Simulation summary

Task: estimate the r²SCAN with HSE06 band edges result for Ca on Zn's site in Zn4SeS3 in P-43m (an ordered alloy).
Answer: only stable charge state 0.00 e

Task: estimate the RPBE result for an ordered alloy with Pd on 1 of 16 Cu sites in copper in Fm-3m (neutral Cu15Pd cell with Im-3m symmetry, [110] tension, lateral contraction and shears free to relax).
Answer: true axial stress σt under 10% tensile strain 3.93 GPa

Task: estimate the DFT-r2SCAN result for an O atom (bonded to 2 Ga and 1 Zn; 3.31 Å from the defect) at an O vacancy holding one H (charge +1; as H on metal; the missing O was bonded to 3 Ga; nearest metals Ga at 1.8 Å, Ga at 1.8 Å, Ga at 2.0 Å, Zn at 2.9 Å and Ga at 3.0 Å) in amorphous oxide of Ga and Zn in the atomic ratio 5:1 (remark: not checked against measurements; a learned potential made the glass; without the cell's charged background, about 0.2 eV higher per unit of positive charge; with the core hole its sign may differ).
Answer: initial-state O 1s core-level binding energy shift relative to the O average in the defect-free film -0.25 eV and initial-state O 1s core-level binding energy shift relative to the same atom in the defect-free structure -0.06 eV

Q: What does r²SCAN+rVV10//rev-vdW-DF2 give for Ni(tmeda)Cl2 adsorbed on Ni/Si-terminated NiSi(111) precovered with 3.9 I per nm² (1.54 nm² cell, tmeda: tetramethylethylenediamine) (remark: the same calculation in rev-vdW-DF2 missed its lab check on clean surfaces; it may split as it lands; may be bound too weakly, as this method favours another spin; it binds differently on the clean surface)?
A: The shift in adsorption energy vs. the clean surface (positive if weaker) is 0.81 eV.

Q: What does r²SCAN+rVV10 give for HF/fluorinated Y2O3(111) (bixbyite, 1.0 HF per nm² adsorbed on a surface with 3.1 bridging F per nm²) (1.94 nm² surface cell)?
A: The vacuum-level shift ΔE_vac from the unmodified surface, with the slab-interior potential as reference is -0.30 eV.

Task: estimate the RPBE + harmonic transition-state theory on rescaled rev-vdW-DF2 geometries and vibrations result for in-diffusion of O at N-terminated ε-TaN(10-11) (adsorbed oxygen at 9.5 atoms per nm² (8 per cell), only the most loosely bound atom below the surface, moving from its most favorable site at most 2.15 Å deep to the most favorable one between 2.15 and 4.3 Å deep) (remark: not checked against measurements; the layer reconstructs the surface, and other reconstructions may be lower; a whole plane shifted sideways, so it may depend on the slab's size; the saddle leads to a state with a displaced host atom).
Answer: base-10 logarithm of the rate constant in s⁻¹ at 200 °C -10.7, base-10 logarithm of the rate constant in s⁻¹ at 300 °C -6.6 and base-10 logarithm of the rate constant in s⁻¹ at 400 °C -3.7

Q: What does LAK with a full core hole on r²SCAN geometries give for an O atom (neighbours Ga at 1.78 Å (which has 4 O), Ga at 1.79 Å (4 O)) in amorphous oxide of In and Ga in the atomic ratio 1:5 (defect-free quenched configuration #6, spectral broadening 1 eV, measured ZnO peak used as the energy calibration standard) (remark: not checked against measurements; a learned potential made the glass)?
A: The O K-edge σ_abs at peak 1 of 3 is 0.90 Mb, the X-ray absorption cross-section σ at the 2nd of 3 O K-edge peaks is 0.79 Mb and the σ_peak (O K-edge XAS, peak 3 of 3) is 0.44 Mb.

Q: What does DFT-r2SCAN give for titanium aluminide in P4/mmm (L1₀, uniaxial tension along [100], other stresses relaxed) (remark: not checked against measurements; run without spin, though a magnetic state lies lower at the highest stress; in r2SCAN an instability sets in before the peak; the crystal gives way abruptly)?
A: The engineering tensile strain at peak stress is 17.5 %.